Calculated properties

interstitial O2 molecule in amorphous In-Ga-Zn oxide (In:Ga:Zn = 3:1:1), at the edge of a void, where it stays an S = 1 O2 molecule at net charge 0, neither O attached to a metal, electron chemical potential at the CBM, O2 gas reservoir | HISS (remark: a learned potential made the glass; not checked against measurements, and a related check on crystals missed; without dispersion; one site in one model; includes a lasting rearrangement of the glass) | formation energy (charge -2): -0.82 eV
corundum (Al2O3), interstitial rhodium atom, charge +1, spin 1, about S6 symmetry, nucleus: Al with 6 O at 1.83 to 2.06 Å, 2.84 Å from the atom with the most spin, mean of 6 alike | PBEsol on HSE06 geometries | quadrupole coupling eQVzz/h of ²⁷Al: 1.96 MHz | net spin on the atom (in its Voronoi cell): -0.002 electrons
hydroxylated h-La2O3(0001) with 10.0 OH nm⁻², surface O atom (bonded to 3 La, and to W of the adsorbate; 0.7 Å below the adsorbate-free surface's top heavy atom) beside the adsorbed product of the step O-H* + WF6 → O-WF5* + HF, coverage 0.83 × 10¹⁴ cm⁻² | r2SCAN ΔSCF on r2SCAN+rVV10 geometries (remark: its lab check passed, but had no case like this; one of several forms of this termination; the surface is metastable, as it has a lower form; the substrate's O line converged slowly; the product may have lower forms; a little less sure, as it converged slowly) | core-level O 1s binding-energy shift (relative to the substrate's own line): 1.88 eV | final-state (screening) part of the O 1s shift (relative to the substrate's own line): 0.38 eV
interstitial P in amorphous Ru50Zr50, geometry-optimized from the largest cavities, site average | PBEsol on r2SCAN geometries (remark: the same calculation in r2SCAN missed its lab check; a learned potential made the glass; single hops understate the barrier to diffusion) | barrier of the easiest single hop: 0.75 eV
indium zinc oxide (amorphous, 1 In per 5 Zn), O atom (bonded to 2 In and 3 Zn; 3.71 Å from the defect) at an O vacancy holding two H (charge +2; as one H on metal and a hydroxyl; the missing O was bonded to 2 In and 2 Zn; nearest metals Zn at 1.8 Å, In at 2.4 Å, In at 2.4 Å, Zn at 2.8 Å and Zn at 3.6 Å) | LAK on r2SCAN geometries (remark: such values missed their lab check; a learned potential made the glass) | quadrupole coupling C_Q of ¹⁷O: -1.30 MHz
Si0.75Ge0.25(001)/SiO2 heterostructure with the Si0.75Ge0.25 epitaxially strained to Si, Si atom (bonded to 3 Si at 2.37 to 2.38 Å; 3.8 Å from the defect's centre; 1.7 Å into the Si0.75Ge0.25 from the interface) at a Si vacancy (charge 0; 2.0 Å into the Si0.75Ge0.25 from the interface) in a stack | r2SCAN ΔSCF on HSE06 geometries (remark: atoms' shifts narrowly missed their lab check; one small model of the interface; the alloy is an ordered stand-in; atoms move off their sites; the frozen core made Si's shifts 12% too large in test molecules) | core-level Si 2p binding-energy shift (relative to the mean line inside the Si0.75Ge0.25 without the defect): -0.70 eV
Ru(0001) (clean), band of the skeletal bend at C bonded to O and W (mixed with the skeletal bend at W bonded to four C and four Ru; the higher in wavenumber of 2 such; 2 modes per cell) at the reacting site after the step W(CO)5* → W(CO)4* + CO* (earlier: W(CO)6 dissociates at its bond to CO), cell area 1.0 nm² | rev-vdW-DF2 (remark: not checked against measurements; the product may have lower forms) | infrared intensity (per cell, field normal to the surface): 2.2 km/mol
monoclinic HfO2 with a fluorinated (001) face carrying bridging fluorine at an areal density of 7.6 nm⁻², Cl atom (bonded to Ti; Cl-Ti 2.19 Å) of intact adsorbed TiCl4, coverage 0.95 × 10¹⁴ cm⁻² | PBEsol ΔSCF on r2SCAN+rVV10 geometries (remark: its lab check passed, but had no case like this; one of several forms of this termination; the surface is metastable, as it has a lower form) | core-level Cl 2p3/2 binding energy (from the vacuum level of the adsorbate-free surface, calibrated to one measured line): 204.37 eV
B in an interstitial site at the commensurate B20 CoSi(001)/TiN(111) interface with Ti termination on the TiN side, one solute atom per 1.15 nm², with TiN strained 1.5% and -2.4% to fit a 6:15 surface-cell match at 0° rotation | r²SCAN (remark: not checked against measurements; an idealized interface, with no sites tried inside the TiN; r2SCAN probably overstates its magnetism; the host has moments that may be an artifact; the interface was relaxed in a higher electronic state; the conductor would break within itself first) | free-surface segregation energy from an interstitial site in bulk CoSi (negative if bound) (solute on the CoSi fracture surface): -1.88 eV
CH2CHCH2 adsorbed on Si-terminated MnP-type RhSi(011) (axes b < a < c) precovered with 10.1 Si per nm², 1.58 nm² cell | rev-vdW-DF2 (remark: the surface itself rearranges; an adsorbed state may be short-lived; the search may have missed a lower arrangement of the layer) | net Bader charge on the adsorbate: -1.87 e | work function change on adsorption: -0.26 eV | highest harmonic wavenumber of the adsorbate: 2940 cm-1
cleavage of CH3NH2* into CH3NH* and H* on Al/Cu-terminated η2-CuAl(001) (setting with b shortest and a longest) | r2SCAN+rVV10//rev-vdW-DF2 (remark: the same calculation in rev-vdW-DF2 missed its lab check) | activation barrier from the adsorbed reactant: 1.22 eV | energy of the transition state relative to the gas-phase reactant: -0.25 eV
unmodified copper (110), ordered monolayer of the carboxylic acid C9H18O2 (R-COOH → RCOO* + ½ H2, R = octyl) | rev-vdW-DF2 (remark: this kind of calculation missed its lab check) | packing density with the lowest energy per molecule (out of 3.72, 4.46 and 5.58): 4.46 molecules/nm²